NbO on GaAs(001); r²SCAN; interfacial energy per unit area (γ_int) 0.02 J m-2
Pt₂Ge on top of GaAs(100); r²SCAN; interfacial energy per unit area (γ_int) 0.56 J m-2
VP₄ on top of ZnSe(001); r²SCAN; interfacial energy per unit area (γ_int) 1.23 J m-2
Mo₂B on top of In₂AsP(001); r²SCAN; interfacial energy per unit area (γ_int) 1.36 J m-2
W on top of GaP(110); r²SCAN; interfacial energy per unit area (γ_int) 1.73 J m-2
MgGa2 on Si(110); r²SCAN; interfacial energy per unit area (γ_int) 0.87 J m-2
TiCu on top of CdZnTe₂(110); r²SCAN; interfacial energy per unit area (γ_int) 0.46 J m-2
Ni3Sb on 6H-SiC(000-1); r²SCAN; interfacial energy per unit area (γ_int) 1.10 J m-2
PdSb on top of AlGaN₂(000-1); r²SCAN; interfacial energy per unit area (γ_int) 2.13 J m-2
NbC on top of InGaP₂(001); r²SCAN; interfacial energy per unit area (γ_int) 0.46 J m-2
Hf₅Ge₃ on top of Si(100); r²SCAN; interfacial energy per unit area (γ_int) 0.66 J m-2
Mo₂C on top of SiGe(110); r²SCAN; interfacial energy per unit area (γ_int) 1.09 J m-2
ScSi on top of Si(111), with segregated Zr; r²SCAN; interfacial energy per unit area (γ_int) 0.45 J m-2
NiSi on top of BAs(001); r²SCAN; interfacial energy per unit area (γ_int) 1.33 J m-2
TaRh₃ on top of O-terminated diamond(100); r²SCAN; interfacial energy per unit area (γ_int) -0.64 J m-2
TiGa₃ on top of H-terminated diamond(100); r²SCAN; interfacial energy per unit area (γ_int) 1.47 J m-2
Ni₂Si on top of GaSb(100); r²SCAN; interfacial energy per unit area (γ_int) 1.18 J m-2
PtSi on top of GaAs(100); r²SCAN; interfacial energy per unit area (γ_int) 0.71 J m-2
Ni₃Sb on top of AlAs(110); r²SCAN; interfacial energy per unit area (γ_int) 0.91 J m-2
ZrMo₂ on top of AlGaN₂(000-1); r²SCAN; interfacial energy per unit area (γ_int) -0.07 J m-2
Zr3In on ZnTe(110); r²SCAN; interfacial energy per unit area (γ_int) -0.28 J m-2
SrSi on top of Si(100), with segregated Te; r²SCAN; interfacial energy per unit area (γ_int) 0.18 J m-2
NiP₃ on top of AlGaN₂(000-1); r²SCAN; interfacial energy per unit area (γ_int) 1.98 J m-2
VH₂ on top of GaAs(110); r²SCAN; interfacial energy per unit area (γ_int) 1.07 J m-2
HfN on top of AlGaN₂(000-1); r²SCAN; interfacial energy per unit area (γ_int) 0.15 J m-2
Tm on top of AlGaSb₂(001); r²SCAN; interfacial energy per unit area (γ_int) -2.00 J m-2
Y₃Si₅ on top of Si(110), with segregated Te; r²SCAN; interfacial energy per unit area (γ_int) 0.98 J m-2
ScNi₂Ga on top of GaN(0001); r²SCAN; interfacial energy per unit area (γ_int) 1.11 J m-2
Pt₃Zn on top of O-terminated diamond(100); r²SCAN; interfacial energy per unit area (γ_int) 0.07 J m-2
VPt3 on AlAs(001); r²SCAN; interfacial energy per unit area (γ_int) 0.16 J m-2
Pb on top of CdSe(0001); r²SCAN; interfacial energy per unit area (γ_int) 0.12 J m-2
HfMo2 on ZnO(000-1); r²SCAN; interfacial energy per unit area (γ_int) -3.65 J m-2